MACE-MPA-0 (machine-learned potential) predicts that tetragonal VHg2 (#139) has a formation energy of 0.4 eV/atom.
EAM (force field) gives tetragonal Fe3Pt2Ni3 (#115) an elastic constant C44 of 98.92 GPa, a Poisson's ratio (Hill average) of 0.383, a longitudinal speed of sound in a polycrystal of 4.333 km/s, a transverse speed of sound in a polycrystal of 1.886 km/s and an elastic Debye temperature of 279.7 K.